With r2SCAN+rVV10, we obtain for Hf2ZrSe5Te (space group P3m1) a density of states within about 0.4 eV of the Fermi level of 0.115 states/eV per atom.